- a free-standing (010) film of 4 cation layers cut from polar orthorhombic (Pca21) Hf0.5Zr0.5O2, polar axis c, Hf and Zr in alternate planes, with 2 × (O replaced by 2 F) on each face per 27 Å² cell: r2SCAN+rVV10 (remark: not checked against measurements; it may have no barrier to the lower form; only metastable) mean bond length of F bound to 2 cations (at the face with the lower vacuum level) 2.13 Å, mean Bader charge of F bound to 2 cations (at the face with the lower vacuum level) -0.74 e, mean bond length of O bound to 4 cations (at the face with the lower vacuum level) 2.20 Å, mean Bader charge of O bound to 4 cations (at the face with the lower vacuum level) -1.33 e